DFT results

crystal, symmetry, system, functional, result
Zr₃Sn₂Se₈(110) surface, "C2/m, monoclinic", 13.3 Å film, DFT (PBEsol), surface energy 0.39 J/m2
ZnNiPd₂Sc₄(11-20) surface, "R-3m, rhombohedral", 4.6 Å film, HSE06 hybrid DFT, workfunction 3.35 eV